Calculated properties

With harmonic transition-state theory on RPBE//rev-vdW-DF2, we obtain for the reaction Ru(tmm)(CO)3* → Ru(CO)3* + tmm* on Al-terminated RuAl(100) (tmm: trimethylenemethane) (remark: DFT didn't follow the whole path) a log10 of the forward rate constant in s⁻¹ at 200 °C of 9.8, a log10 of the forward rate constant in s⁻¹ at 300 °C of 10.4, a log10 of the forward rate constant in s⁻¹ at 400 °C of 10.8, a log10 of the reverse rate constant in s⁻¹ at 300 °C, per site at unit coverages of -15.6 and a log₁₀ of the surface reaction probability per collision from the gas phase at 300 °C of -5.5.
Calculations on a F interstitial in tellurobismuthite (Bi2Te3) with DD-RSH-CAM (remark: a lower state may be missing; spin-orbit coupling matters here, and is left out; this method missed its lab check) yield an E(−1/+1) - E_VBM of 0.18 eV and an E_CBM - E(−1/+1) of 0.52 eV.
With r2SCAN, we obtain for an In atom (bonded to 5 O; 3.79 Å from the defect) at interstitial H (charge -1; as a hydroxyl; nearest metals Ga at 2.5 Å, In at 2.6 Å, In at 2.9 Å, Ga at 3.0 Å and In at 3.1 Å) in amorphous indium-gallium oxide (3:1 In:Ga) (remark: such values missed their lab check, which had only other elements; a learned potential made the glass; metals trap two of the electrons, and in HSE06 such forms are almost never as stable as charge +1) a ¹¹⁵In C_Q of 135 MHz and an electric field gradient asymmetry parameter of 0.26.
Calculations on CH3C(CH2)CH3* on Rh(111) with detailed balance with unit sticking on r²SCAN+rVV10//rev-vdW-DF2 (remark: the same calculation in rev-vdW-DF2 missed its lab check on binding energies; the slab's lower magnetic state isn't used) yield a log₁₀ of the desorption rate coefficient in s⁻¹ at 200 °C of 0.0, a log₁₀ of the desorption rate coefficient in s⁻¹ at 300 °C of 3.0 and a log₁₀ of the desorption rate coefficient in s⁻¹ at 400 °C of 5.1.
With r²SCAN+rVV10, we obtain for the band of the rock of CH3 bonded to Si (the 2nd highest in wavenumber of 3 such; one mode per cell) at the reacting site after the step O-H* + SiMe3Cl → O-SiMe2Cl* + CH4 on amorphous SiO2 with 4.1 OH per nm² (1.5 nm² cell) (remark: such values missed their lab check in r2SCAN+rVV10; one small patch, and a learned potential made the glass; the product may have lower forms) a ν̃_harm of 753 cm^-1 and a harmonic wavenumber with deuterium substituted for hydrogen of 586 cm^-1.
With DD-r²SCAN, we obtain for a substitutional Zr impurity at the Si site in beta-Si3N4 (lowest formation energy configuration for each q) (remark: not checked against measurements) a V_rel (q = -1, EF = VBM) of 14.3 Å³ and a relaxation volume ΔV_rel of the -1 charge state, Fermi energy at the conduction band edge of 12.0 Å³.
Calculations on dissociative electron attachment to gas-phase SeO2(OH)2 forming OH⁻ and SeO2(OH) with r²SCAN-D4//ωB97X-D3(BJ) (remark: not checked against measurements) yield a reaction threshold energy from thermochemistry at 0 K of 0.95 eV.
With scalar-relativistic Hartree-Fock, we obtain for the isolated neutral As–Pd diatomic system (lowest state identified, atoms colliding head-on, vs. initial relative kinetic energy) (remark: not checked against measurements) a distance of closest approach at 1000 eV of 0.634 Å and a distance of closest approach at 3000 eV of 0.4582 Å.